Simulation summary

| Formula | Symmetry | Case | Theory | Bulk modulus B_0 [GPa] |
|---|---|---|---|---|
| Rh₂PtTi₂Al₂ | #11 | 2 + 2 superlattice | PBEsol | 177 |
| ordered Ba₀.₅Sr₀.₅Cu₃Si | #11 | 2 + 2 superlattice | SevenNet-0 (machine-learned potential) | 63 |
| BaCaZrPbO₆ | #12 | 2 + 2 superlattice | SevenNet-l3i5 (machine-learned potential) | 122 |
| LaSc₃P₄ | #65 | - | MACE-MPA-0 (machine-learned potential) | 89 |
| ordered ZrVGe₀.₅Si₀.₅ | #99 | - | SevenNet-0 (machine-learned potential) | 163 |
| NbW₃ | #71 | - | PET-OMat-S (machine-learned potential) | 263 |
| CoPdB₂ | #26 | 1 + 1 superlattice | PET-OMat-S (machine-learned potential) | 226 |
| Fe2Co2Ni3Pd3 | Pm | 1 + 1 superlattice | EAM (force field) | 162 |
| B2 PdAl | - | - | PBEsol | 171 |
| Zn2TeSe | I-42d | - | PET-OMat-S (machine-learned potential) | 48 |
| ZrTiSi | #28 | 2 + 2 superlattice | PET-MAD-S 1.6 (machine-learned potential) | 116 |
| YScN₂ | #123 | 1 + 1 superlattice | PET-OMat-S (machine-learned potential) | 170 |